## grain-boundary N in fcc Cu (Σ13 symmetric tilt, plane (431), axis [-111]), interstitial, 1.02 solute atoms per nm²
r2SCAN + Landauer transport results
remark: this method missed its lab check on pure metals' clean boundaries; the solute changed the boundary's structure; may not be converged
solute-induced increase in specific grain boundary resistance: 0.125 fΩ m²
AR: 0.266 fΩ m²
electron reflection coefficient R (mean): 23.6 %
area-normalized Landauer conductance: 0.8851 ×10¹⁵ S/m²

## O_i at an asymmetric Σ27 GB in bcc Mo ((1 -4 1)/(-11 -4 5), 35.4°), site ranked 64 of 87 from the most stable by a learned potential, 0.79 solute atoms per nm²
PBEsol + Landauer transport results
remark: the same calculation in r2SCAN missed its lab check on pure metals' clean boundaries; the solute changed the boundary's structure
solute-induced increase in specific grain boundary resistance: 0.125 fΩ m²
AR: 1.03 fΩ m²
mean reflection coefficient for electrons arriving from the (1 -4 1) grain: 56.9 %
mean reflection coefficient for electrons arriving from the (-11 -4 5) grain: 56.3 %
area-normalized Landauer conductance: 0.5471 ×10¹⁵ S/m²

## interstitial O at the asymmetric 64° grain boundary (8 -9 1 12)/(3 2 -5 -18) in hcp Ru, site ranked 64 of 159 from the most stable by a learned potential, 0.8 solute atoms per nm²
r2SCAN + Landauer transport results
remark: this method missed its lab check on pure metals' clean boundaries
solute-induced increase in specific grain boundary resistance: -0.005 fΩ m²
AR: 0.687 fΩ m²
mean reflection coefficient for electrons arriving from the (8 -9 1 12) grain: 53.3 %
mean reflection coefficient for electrons arriving from the (3 2 -5 -18) grain: 55.2 %
area-normalized Landauer conductance: 0.7900 ×10¹⁵ S/m²